Calculated properties

According to r2SCAN meta-GGA, the platinum copper germanide Pt2Cu5Ge in Pbam has a shear elastic modulus of 53 GPa and a modulus of elasticity of 144 GPa.